DFT results

CsRbLi4F6 [Cmmm] was studied in PET-MAD-S 1.6 (machine-learned potential), where its G_VRH equals 21.85 GPa, its polycrystalline Young's modulus (Hill) equals 57.24 GPa, its ν_VRH equals 0.310, its longitudinal sound velocity v_l (polycrystalline) equals 4.516 km/s, its polycrystalline shear wave velocity equals 2.371 km/s and its θ_D from elastic constants equals 337.3 K.
Within DFT-r2SCAN, AlHCl [I4/mmm] is found to have a calculated band gap of 2.61 eV.
Within RS-DDH, YAlO2S [P4mm] is found to have a calculated band gap of 5.30 eV.
LaYCu2In6 [Amm2] was studied in DFT-HSE06, where its cell volume per atom equals 23.4 Å³ per atom.